{"formula": "AlCu(11-20) slab", "sg": "R-3m, #166", "case": "t_film = 5.6 Å", "xc": "DFT (PBE)", "density of states within about 0.2 eV of the Fermi level [states/eV per atom]": 0.405}
{"formula": "Hf2CSi(100) slab", "sg": "Pmn21, #31", "case": "t_film = 6.4 Å", "xc": "DFT (PBE)", "density of states within about 0.2 eV of the Fermi level [states/eV per atom]": 0.373}
{"formula": "1T-titanium diselenide", "sg": "P-3m1, #164", "xc": "optB88-vdW", "density of states within about 0.2 eV of the Fermi level [states/eV per atom]": 0.275, "mean Fermi velocity [10⁵ m/s]": 3.421}
{"formula": "AuCd3", "sg": "Pm-3m, #221", "xc": "DFT (PBEsol)", "density of states within about 0.2 eV of the Fermi level [states/eV per atom]": 0.289}
{"formula": "B1 zirconium carbide(001) slab", "case": "t_film = 9.3 Å", "xc": "DFT (PBE)", "density of states within about 0.2 eV of the Fermi level [states/eV per atom]": 0.180}
{"formula": "CoCuSi2(010) slab", "sg": "Pmc21, #26", "case": "t_film = 11.5 Å", "xc": "DFT (PBE)", "density of states within about 0.2 eV of the Fermi level [states/eV per atom]": 0.504}
{"formula": "Mn3Ir", "case": "(0001) film, about 8 Å thick, with Al for the outermost Mn", "xc": "DFT (PBEsol)", "density of states within about 0.2 eV of the Fermi level [states/eV per atom]": 0.938}
{"formula": "TiGeSi", "sg": "F222, #22", "xc": "DFT (r2SCAN)", "density of states within about 0.2 eV of the Fermi level [states/eV per atom]": 0.337}
{"formula": "Co2Sb(100) slab", "sg": "P4/nmm, #129", "case": "t_film = 5.6 Å", "xc": "DFT-LDA", "density of states within about 0.2 eV of the Fermi level [states/eV per atom]": 1.344, "spin polarisation near the Fermi level [%]": -53.39, "largest spin moment on one atom [μB]": 1.353}
{"formula": "monoclinic tungsten diphosphide", "xc": "rev-vdW-DF2", "density of states within about 0.2 eV of the Fermi level [states/eV per atom]": 0.301}
{"formula": "SnCuO2", "sg": "P4mm, #99", "xc": "PBEsol+D3(BJ)", "density of states within about 0.2 eV of the Fermi level [states/eV per atom]": 0.432, "mean Fermi velocity [10⁵ m/s]": 3.196}
{"formula": "niobium dioxide", "sg": "P63/mmc, #194", "case": "free-standing 2D crystal, 2L", "xc": "DFT (PBE)", "density of states within about 0.2 eV of the Fermi level [states/eV per atom]": 0.691}
{"formula": "NaCl-type lutetium monosulfide(001) slab", "case": "t_film = 15.9 Å", "xc": "r2SCAN+D3(BJ)+SOC", "density of states within about 0.2 eV of the Fermi level [states/eV per atom]": 0.327}
{"formula": "C40 niobium disilicide(0001) slab", "sg": "P6422, #181", "case": "t_film = 8.8 Å", "xc": "vdW-DF-C09", "density of states within about 0.2 eV of the Fermi level [states/eV per atom]": 0.771}
{"formula": "CoPtGeSi(010) slab", "sg": "Pmc21, #26", "case": "t_film = 12.1 Å", "xc": "r2SCAN+rVV10", "density of states within about 0.2 eV of the Fermi level [states/eV per atom]": 0.322}
{"formula": "TiNbN2", "sg": "I41/amd, #141", "xc": "DFT-LDA", "density of states within about 0.2 eV of the Fermi level [states/eV per atom]": 0.469}
{"formula": "L12 MnNi3", "sg": "Pm-3m", "case": "(111) surface, 8.2 Å film", "xc": "revPBE", "density of states within about 0.2 eV of the Fermi level [states/eV per atom]": 1.020, "spin polarisation near the Fermi level [%]": -36.51, "largest spin moment on one atom [μB]": 3.568}
{"formula": "silver(0001) slab", "sg": "R-3m, #166", "case": "t_film = 7.1 Å", "xc": "DFT (PBEsol)", "density of states within about 0.2 eV of the Fermi level [states/eV per atom]": 0.299}
{"formula": "PtNiSi2(010) slab", "sg": "Pmn21, #31", "case": "t_film = 10.8 Å", "xc": "DFT (PBE)", "density of states within about 0.2 eV of the Fermi level [states/eV per atom]": 0.339}
{"formula": "ZrGe", "sg": "Pnma", "case": "(001) surface, 10.8 Å film", "xc": "AM05", "density of states within about 0.2 eV of the Fermi level [states/eV per atom]": 0.523}
{"formula": "WPdSi(010) slab", "sg": "Pnma, #62", "case": "t_film = 5.5 Å", "xc": "DFT (PBE)", "density of states within about 0.2 eV of the Fermi level [states/eV per atom]": 0.722}
{"formula": "half-Heusler NiZnSb(110) slab", "case": "t_film = 6.2 Å", "xc": "DFT (PBEsol)", "remark": "doubtful", "density of states within about 0.2 eV of the Fermi level [states/eV per atom]": 0.683}
{"formula": "antifluorite diberyllium boride(110) slab", "case": "t_film = 9.7 Å", "xc": "DFT (r2SCAN)", "density of states within about 0.2 eV of the Fermi level [states/eV per atom]": 0.236}
{"formula": "TiVMnFe(110) slab", "sg": "P4mm, #99", "case": "t_film = 6.1 Å", "xc": "DFT (PBE)", "remark": "doubtful", "density of states within about 0.2 eV of the Fermi level [states/eV per atom]": 1.286}